First-principles data

Within r²SCAN, SrBe$_{2}$P$_{2}$O$_{8}$ [P$\bar{3}$, #147] is found to have an enthalpy of formation of -2.79 eV per atom.
Within r²SCAN, NiFeB [Ima2, #46] is found to have an enthalpy of formation of -0.21 eV per atom.
Be$_{3}$HfB$_{2}$ [P6/mmm, #191] was studied in GGA-PBE, where its enthalpy of formation equals -0.15 eV per atom.
Within PBE0, LiBC$_{2}$O$_{6}$ [Pnn2, #34] is found to have an enthalpy of formation of -1.71 eV per atom.
AuAgCs$_{2}$Cl$_{6}$ [P4/mmm, #123] was studied in HSEsol, where its enthalpy of formation equals -1.16 eV per atom.
Within r²SCAN+rVV10, spinel mercury chromium selenide is found to have an enthalpy of formation of -0.70 eV per atom.
Within r²SCAN+U, FeMnCa$_{2}$O$_{5}$ [Ima2, #46] is found to have an enthalpy of formation of -2.54 eV per atom.
Within GGA-PBE, RhScB [P$\bar{6}$2m, #189] is found to have an enthalpy of formation of -0.78 eV per atom.